formula & space group & system & method & median mean free path of heat-carrying phonons [nm] & median phonon group velocity (heat-carrying modes) [km/s] & median relaxation time τ of the heat carriers [ps] \\
\hline
Ge2SeS & Pmc21 & at 300 K & r²SCAN+rVV10 & 28 & 1.9 & 14 \\